DFT results

1. InGaZnO4 in a low-density amorphous state at 5.53 g/cm³, O atom (bonded to 2 Ga and 1 Zn at 1.87 to 1.99 Å), no defects, quench #8: LAK on r2SCAN geometries (remark: such values missed their lab check; a learned potential made the glass; the sign means little, as η is near 1) quadrupole coupling C_Q of ¹⁷O 4.24 MHz